| formula | symmetry | case | method | cohesion energy [eV atom⁻¹] | experimental value |
|---|---|---|---|---|---|
| C15 ZrMo2 | No. 227 | - | DFT-r2SCAN | 5.77 | - |
| ferroelectric lithium metaniobate | - | - | r²SCAN+rVV10 | 6.22 | - |
| alpha-Zn3P2 | P42/nmc | - | r²SCAN+rVV10 | 2.68 | - |
| skutterudite CoAs3 | Im-3 | - | DFT-r2SCAN | 3.60 | - |
| Mn3Ta2O8 | No. 88 | - | DFT-r2SCAN | 6.28 | - |
| wurtzite CdSe | P63mc | on the r2SCAN+rVV10 structure | diffusion Monte Carlo | 2.55 | cohesive energy = 484 kJ/mol, or 2.51 eV per atom (heats of formation) |
| barium copper sulfide fluoride | No. 129 | - | DFT-r2SCAN | 4.72 | - |
| B2 TiRu | No. 221 | - | DFT-r2SCAN | 6.33 | - |